## RbSbS₃ (space group No. 4)
r²SCAN results
EPC constant λ at a p-type doping level of 0.05 holes/atom (r2SCAN): 0.437
r2SCAN ω_ln for hole doping of 0.05 per atom: 8.5 meV
r2SCAN superconducting transition temperature from anisotropic theory with 0.05 holes per atom: 0.6 K
r2SCAN-calculated critical temperature for superconductivity at a hole doping level of 0.05 per atom: 0.5 K

## Al₄ZnAs₄Se (space group No. 160)
r²SCAN results
EPC constant λ at a p-type doping level of 0.05 holes/atom (r2SCAN): 0.324
r2SCAN ω_ln for hole doping of 0.05 per atom: 19.3 meV
r2SCAN superconducting transition temperature from anisotropic theory with 0.05 holes per atom: 0.2 K
r2SCAN-calculated critical temperature for superconductivity at a hole doping level of 0.05 per atom: 0.2 K

## magnesium cadmium zinc selenide Mg₂CdZn₂Se₅ (space group No. 44)
r²SCAN results
EPC constant λ at a p-type doping level of 0.05 holes/atom (r2SCAN): 0.198
r2SCAN ω_ln for hole doping of 0.05 per atom: 9.3 meV
r2SCAN superconducting transition temperature from anisotropic theory with 0.05 holes per atom: 0.0 K
r2SCAN-calculated critical temperature for superconductivity at a hole doping level of 0.05 per atom: 0.0 K

## Ga₄CdSb₄Se (space group No. 160)
r²SCAN results
EPC constant λ at a p-type doping level of 0.05 holes/atom (r2SCAN): 0.262
r2SCAN ω_ln for hole doping of 0.05 per atom: 12.9 meV
r2SCAN superconducting transition temperature from anisotropic theory with 0.05 holes per atom: 0.0 K
r2SCAN-calculated critical temperature for superconductivity at a hole doping level of 0.05 per atom: 0.0 K

## CdPo (cadmium polonide) (space group No. 216)
r²SCAN results
EPC constant λ at a p-type doping level of 0.05 holes/atom (r2SCAN): 0.25
r2SCAN ω_ln for hole doping of 0.05 per atom: 3.3 meV
r2SCAN superconducting transition temperature from anisotropic theory with 0.05 holes per atom: 0.0 K
r2SCAN-calculated critical temperature for superconductivity at a hole doping level of 0.05 per atom: 0.0 K

## cubic diamond (carbon)
r²SCAN results
EPC constant λ at a p-type doping level of 0.05 holes/atom (r2SCAN): 0.397
r2SCAN ω_ln for hole doping of 0.05 per atom: 121.8 meV
r2SCAN superconducting transition temperature from anisotropic theory with 0.05 holes per atom: 4.7 K
r2SCAN-calculated critical temperature for superconductivity at a hole doping level of 0.05 per atom: 5.3 K
lab value: C (diamond, Fd-3m): superconducting temperature 4 K (heavily boron-doped, bulk)

## InSbTe₃ (space group No. 160)
r²SCAN results
EPC constant λ at a p-type doping level of 0.05 holes/atom (r2SCAN): 0.307
r2SCAN ω_ln for hole doping of 0.05 per atom: 6.3 meV
r2SCAN superconducting transition temperature from anisotropic theory with 0.05 holes per atom: 0.0 K
r2SCAN-calculated critical temperature for superconductivity at a hole doping level of 0.05 per atom: 0.0 K

## MgGeAs2 (space group I-42d)
r²SCAN results
EPC constant λ at a p-type doping level of 0.05 holes/atom (r2SCAN): 0.376
r2SCAN ω_ln for hole doping of 0.05 per atom: 13.2 meV
r2SCAN superconducting transition temperature from anisotropic theory with 0.05 holes per atom: 0.4 K
r2SCAN-calculated critical temperature for superconductivity at a hole doping level of 0.05 per atom: 0.3 K

## Cd₄TeSe₂S (space group No. 121)
r²SCAN results
EPC constant λ at a p-type doping level of 0.05 holes/atom (r2SCAN): 0.186
r2SCAN ω_ln for hole doping of 0.05 per atom: 6.8 meV
r2SCAN superconducting transition temperature from anisotropic theory with 0.05 holes per atom: 0.0 K
r2SCAN-calculated critical temperature for superconductivity at a hole doping level of 0.05 per atom: 0.0 K

## chalcopyrite zinc silicon arsenide (space group No. 122)
r²SCAN results
EPC constant λ at a p-type doping level of 0.05 holes/atom (r2SCAN): 0.285
r2SCAN ω_ln for hole doping of 0.05 per atom: 17.9 meV
r2SCAN superconducting transition temperature from anisotropic theory with 0.05 holes per atom: 0.0 K
r2SCAN-calculated critical temperature for superconductivity at a hole doping level of 0.05 per atom: 0.0 K